DFT results

compound; space group; system; expt.; functional; remark; result
CaBiN; Pmmn; -; -; r2SCAN; -; mean density of states in a window of roughly ±0.2 eV centred on EF 0.129 states/eV per atom
Li3Sn; Fm-3m; 3 GPa; -; LDA; -; "mean density of states in a window of roughly ±0.2 eV centred on EF 0.284 states/eV per atom; average Fermi velocity 8.809 10⁵ m/s"
Y4Ru3Pd; P4/mmm; -; -; LDA; -; mean density of states in a window of roughly ±0.2 eV centred on EF 0.474 states/eV per atom
W2MoC2Si; Amm2; -; -; rev-vdW-DF2; -; mean density of states in a window of roughly ±0.2 eV centred on EF 0.428 states/eV per atom
Co2NiAl; P4/mmm; -3% strain applied along the [110] axis; -; r2SCAN+SOC; -; "mean density of states in a window of roughly ±0.2 eV centred on EF 0.660 states/eV per atom; max. atomic spin moment ms 1.658 Bohr magnetons; maximum absolute local orbital moment 0.066 Bohr magnetons"
V2Pt3Zn; P4/mmm; -0.75% strain applied along the [001] axis; -; r2SCAN+SOC; -; "mean density of states in a window of roughly ±0.2 eV centred on EF 0.576 states/eV per atom; ΔE vs. the undeformed cell 0.643 meV atom⁻¹; uniaxial stress σ (positive in tension) -1.937 GPa"
YRu2GeSi; I4mm; +3% equibiaxial strain in (001), other strain components zero; -; optB86b-vdW; doubtful: the average over energy may be far from the value at the Fermi level itself, and can even change the other way; mean density of states in a window of roughly ±0.2 eV centred on EF 0.487 states/eV per atom
MnPd2; Immm; -; MnPd2 (orthorhombic, Pnma): ordered moment 4 μB (powder, for Mn, sample with 32 at% Mn, neutron diffraction); AM05; not the ground state; "mean density of states in a window of roughly ±0.2 eV centred on EF 0.695 states/eV per atom; average Fermi velocity 4.221 10⁵ m/s; spin polarisation near the Fermi level -5.65 %; max. atomic spin moment ms 3.854 Bohr magnetons"
MoSSe; P21/m; -; -; rVV10; -; mean density of states in a window of roughly ±0.2 eV centred on EF 0.296 states/eV per atom
PbGe2Si7; R3m; -; -; AM05; -; mean density of states in a window of roughly ±0.2 eV centred on EF 0.112 states/eV per atom
La2Sc3P4As; Imm2; (010) in-plane biaxial strain of +2.4%; -; PBEsol; -; "mean density of states in a window of roughly ±0.2 eV centred on EF 0.133 states/eV per atom; ΔE vs. the undeformed cell 15.50 meV atom⁻¹; average in-plane stress (tensile positive) 4.441 GPa"
La3Mg2Ga; P-3m1; constrained to the La3In2Ga lattice; -; PBEsol; -; mean density of states in a window of roughly ±0.2 eV centred on EF 0.969 states/eV per atom
YCuAg; C2/m; -; -; vdW-DF2; -; mean density of states in a window of roughly ±0.2 eV centred on EF 0.521 states/eV per atom
Mo4CoP; I422; -; -; TM; -; mean density of states in a window of roughly ±0.2 eV centred on EF 0.938 states/eV per atom
Zr3In; Pm-3n; -; -; MS-PBEl; -; mean density of states in a window of roughly ±0.2 eV centred on EF 1.100 states/eV per atom
Au5In; P-62m; -; -; WC; -; mean density of states in a window of roughly ±0.2 eV centred on EF 0.294 states/eV per atom